Crystal & Symmetry & Case & Functional & Remark & Antisite pair formation energy (nearby sites) [eV] \\
\hline
lanthanum oxyorthosilicate & P2₁/c, no. 14 & La–Si exchange defect, charge: 0 & r2SCAN meta-GGA & ends as another defect, in which an exchanged atom lies far from the site that it was given & 4.80 \\